Computed values

With r2SCAN, we obtain for CeAcSbO₂ in I4mm a DOS at E_F with SOC of 0.47 per eV per atom.

Calculations on Sc₈IrCu₂ in C2/m with r2SCAN yield a DOS at E_F with SOC of 0.42 per eV per atom and a SOC-corrected cohesive energy of 4.57 eV/atom.

Calculations on CuIBr in P2₁/c with r²SCAN+U+rVV10 yield a DOS at E_F with SOC of 0.67 per eV per atom.

With r2SCAN, we obtain for La₃Ir₃Si₇ in Amm2 a DOS at E_F with SOC of 0.39 per eV per atom and a SOC-corrected cohesive energy of 5.83 eV/atom.

Calculations on Mg₁₄ZrSn in Amm2 with r2SCAN yield a DOS at E_F with SOC of 0.44 per eV per atom.

Calculations on HfTi4Ta in C2/m with r2SCAN yield a DOS at E_F with SOC of 1.28 per eV per atom and a SOC-corrected cohesive energy of 5.27 eV/atom.

With r2SCAN, we obtain for TaIr2Zn in I4/mmm a DOS at E_F with SOC of 0.27 per eV per atom and a SOC-corrected cohesive energy of 6.07 eV/atom.

With r²SCAN+rVV10, we obtain for Cs4NaCe3Te8 in R-3m a DOS at E_F with SOC of 0.70 per eV per atom.

Calculations on Nb13W3 in Amm2 with r2SCAN yield a DOS at E_F with SOC of 1.18 per eV per atom and a SOC-corrected cohesive energy of 6.59 eV/atom.

With r²SCAN+rVV10, we obtain for K₃PuZr₂Te₆ in C2/m a DOS at E_F with SOC of 0.43 per eV per atom.

With r2SCAN, we obtain for Ni₂TeSe in Cm a DOS at E_F with SOC of 0.62 per eV per atom.

Calculations on Ti2VIr in P42/mmc with r2SCAN yield a DOS at E_F with SOC of 0.79 per eV per atom and a SOC-corrected cohesive energy of 5.68 eV/atom.

Calculations on Lu₅NiPb₃ in P6₃/mcm with r2SCAN yield a DOS at E_F with SOC of 0.65 per eV per atom.

With r2SCAN, we obtain for Hf2Ni9Sb in P4/mmm a DOS at E_F with SOC of 0.33 per eV per atom.

Calculations on Ni3Te4 in R-3m with r²SCAN+rVV10 yield a DOS at E_F with SOC of 0.50 per eV per atom.

With r2SCAN, we obtain for Ca3PdSn3 in C2/m a DOS at E_F with SOC of 0.29 per eV per atom.

Calculations on Ca₆CuAu₃ in P2₁/m with r2SCAN yield a DOS at E_F with SOC of 0.64 per eV per atom.

Calculations on Pd₅InBi in P4/mmm with r2SCAN yield a DOS at E_F with SOC of 0.20 per eV per atom.

With r²SCAN+rVV10, we obtain for ZrAt₂Br in Cmcm a DOS at E_F with SOC of 0.30 per eV per atom.

With r²SCAN+rVV10, we obtain for CdBiSb in P3m1 a DOS at E_F with SOC of 0.42 per eV per atom.

With r2SCAN, we obtain for Sc₅Sn₃S in P6₃/mcm a DOS at E_F with SOC of 0.55 per eV per atom.

Calculations on ScSn in Cmcm with r2SCAN yield a DOS at E_F with SOC of 0.57 per eV per atom.

With r2SCAN, we obtain for CaPt₂AlSi in I-4m2 a DOS at E_F with SOC of 0.43 per eV per atom and a SOC-corrected cohesive energy of 5.13 eV/atom.

With r2SCAN, we obtain for Sc3PtAl3Si2 in P-62m a DOS at E_F with SOC of 0.41 per eV per atom and a SOC-corrected cohesive energy of 5.07 eV/atom.